With hybrid DFT (HSE06), we obtain for a substitutional magnesium defect (Mg_In) near the interface of bixbyite In2O3(001) capped with amorphous Al2O3 (depth into In2O3 (bixbyite) from interface 1: 3.8 Å) (remark: one site in one model; a metastable level; involves a charge at which the stack's own anions bond to each other; this method missed its lab check) a thermodynamic charge transition level ε(+1/0) above the valence-band maximum of bixbyite In2O3 of 1.28 eV.